Within HSE06, Mn2PtGe (P4/mmm) (-1.2% uniaxial strain along [100]) is found to have a near-Fermi-level density of states (DOS, window half-width ≈ 0.2 eV) of 0.314 states/eV per atom, a spin polarisation near the Fermi level of -5.78 %, a largest local magnetic moment (spin contribution) of 4.334 μ_B, a strain energy per atom of 0.765 meV per atom and a tension-positive uniaxial stress of -1.272 GPa.
Within AM05, ZrVC (Cmmm) (on the lattice of TiVC) is found to have a near-Fermi-level density of states (DOS, window half-width ≈ 0.2 eV) of 0.542 states/eV per atom.